According to optB88-vdW on rev-vdW-DF2 geometries, an ordered monolayer of the amine C10H6F17N (R-NH2 → RNH2*, R = 1H,1H,2H,2H-perfluorodecyl) on unfunctionalized RuAl(110) (2.66 molecules/nm², 1 per cell) (remark: not checked against measurements; r2SCAN+rVV10's magnetism here may be an artefact) has an average reaction energy per adsorbate (uncoated surface and gas as reference, negative = favourable) of -2.21 eV.